Computed values

* InGaZnO4 in P2/m, vacancy of O, Ga and Zn ordered in rows, charge 0, on the O site with 2 Ga at 1.88 to 2.15 Å and 2 Zn at 1.97 Å, atom: Ga with 4 O at 1.95 to 2.19 Å, 1.6 Å from the defect: HSE06 ΔSCF on r2SCAN geometries (remark: such values missed their lab check, which had only other elements) Ga 2p core-level shift relative to the perfect crystal -0.43 eV
* amorphous SiO2 with 4.1 F per nm², etch step (*O)2SiF2 + CHF3(g) → (*O)SiF3 + *OCHF2 (CHF3 breaking the Si-O back bond), at the Si that starts bonded to F at 1.56, F at 1.58, O at 1.60 and O at 1.61 Å, whose 1.61 Å bond breaks, 1.45 nm² cell: transition-state theory on HSE06-D3(BJ)//r2SCAN+rVV10 (remark: r2SCAN+rVV10 missed its lab check on barriers; one patch of a glass that a learned potential made; one site of one small amorphous model; the surface is metastable, as it has a lower form) base-10 logarithm of the reaction rate in s⁻¹ per unoccupied site, starting from the gaseous reactant at 1 Torr and 25 °C -41.2, base-10 logarithm of the reaction rate in s⁻¹ per unoccupied site, starting from the gaseous reactant at 1 Torr and 250 °C -22.9, base-10 logarithm of the reaction rate in s⁻¹ per unoccupied site, starting from the gaseous reactant at 1 Torr and 600 °C -12.9, log10(k/s⁻¹) for barrier crossing from the adsorbed state at 25 °C -34.9, log10(k/s⁻¹) for barrier crossing from the adsorbed state at 250 °C -15.0, log10(k/s⁻¹) for barrier crossing from the adsorbed state at 600 °C -4.3
* diamond cubic elemental silicon, Ag_Si defect, charge -1, spin 1, about C3v symmetry, nucleus: Si with 3 Si at 2.32 Å and 1 Ag at 2.41 Å, 2.41 Å from the atom with the most spin: PBEsol on HSE06 geometries (remark: the ground state is unsure) net spin within the atom's Voronoi cell 0.024 electrons
* bare Ru(0001) surface, RuO4 adsorbed on a full inhibitor layer of ethanethiol (bound by EtSH → C2H5S* + ½ H2; 6.3 per nm²), surface cell area 1.57 nm², p = 10 Pa: transition-state theory on optB88-vdW//r2SCAN+rVV10 (remark: not checked against measurements; each molecule is taken to wait as the bound ion; it binds more strongly between the inhibitors; the adsorbed precursor is ionized, so this holds only at about one per cell; with estimated vibrations) log10(θ) at adsorption-desorption equilibrium for the intact molecule, 250 °C, reactions ignored -1.1